Q: What does r2SCAN give for the sodium cobalt oxide Na$_7$Co$_2$O$_8$ [Pm] (remark: the magnetic order is undecided)?
A: The magnetization M is 0.5 μB/atom.

Task: estimate the PBE result for the rubidium gadolinium fluoride RbGd$_2$F$_7$ [C2/c].
Answer: magnetization M 0.0 μB/atom

Task: estimate the r2SCAN+U result for FeBaSiO$_4$ [Pm].
Answer: magnetization M 0.0 μB/atom

Task: estimate the r2SCAN result for the titanium chromium antimonide Ti$_5$CrSb$_2$ [P-4m2].
Answer: magnetization M 0.0 μB/atom

Task: estimate the r2SCAN+U+rVV10 result for Sr2NiO2Br2 [I4/mmm].
Answer: magnetization M 0.0 μB/atom

Task: estimate the r2SCAN result for MnCo$_4$Al intermetallic [Cmmm].
Answer: magnetization M 1.7 μB/atom

Task: estimate the r2SCAN+rVV10 result for the lithium gallium technetium oxide LiGaTc$_2$O$_6$ [R3].
Answer: magnetization M 0.0 μB/atom

Q: What does r2SCAN+rVV10 give for the cobalt titanium oxide Co$_3$Ti$_2$O$_8$ [Imm2]?
A: The magnetization M is 0.0 μB/atom.

Task: estimate the r2SCAN result for Ga2Ge2Se [I41/amd].
Answer: magnetization M 0.0 μB/atom

Q: What does r2SCAN give for the rubidium silver telluride RbAgTe [P6$_3$/mmc]?
A: The magnetization M is 0.0 μB/atom.

Task: estimate the HSEsol result for the rubidium calcium silver telluride RbCaAgTe$_2$ [I-4m2].
Answer: magnetization M 0.0 μB/atom

Q: What does r2SCAN give for B$_3$AsS$_6$ [R3]?
A: The magnetization M is 0.0 μB/atom.

Q: What does r2SCAN give for the sodium niobium nitride NaNbN$_2$ [R-3m]?
A: The magnetization M is 0.0 μB/atom.

Task: estimate the r2SCANh result for Y3CuGeS7 [P63].
Answer: magnetization M 0.0 μB/atom

Task: estimate the HSE06 result for the calcium lanthanum hafnium oxide CaLa$_2$HfO$_6$ [R3].
Answer: magnetization M 0.0 μB/atom

Q: What does r2SCAN give for Np3Pt2Ga9 [Immm]?
A: The magnetization M is 0.3 μB/atom.